Calculated properties

Ba2Cu3O5 in #65, neutral vacancy on the O sublattice (V_O) (site 3 of 3), 50-atom supercell; r²SCAN; mean radial displacement of the defect's first coordination shell (positive outward) 0.061 Å; largest displacement of a host atom 0.187 Å
Cd3Zn2S5 (100) surface in #44, 7.9 Å thick layer; PBEsol; ionization potential 6.00 eV